Calculated properties

Task: estimate the r2SCAN meta-GGA result for Zr2O2N (#164).
Answer: density 6.45 g/cm³, energy above competing phases 232 meV/atom, cohesive energy 7.16 eV/atom and states at Fermi level 0.57 per eV per atom